Computed values

[r²SCAN] LaLiAuAg in R3m: room-temperature resistivity = 121.6 μΩ-cm
[PBEsol] Ti2V2N3 in C2/m: room-temperature resistivity = 42.9 μΩ-cm
[r²SCAN] TaYSb in P4/nmm, using the YHfSb cell parameters: room-temperature resistivity = 36.4 μΩ-cm
[r²SCAN] CuPtTiMg in F4̄3m: room-temperature resistivity = 39.0 μΩ-cm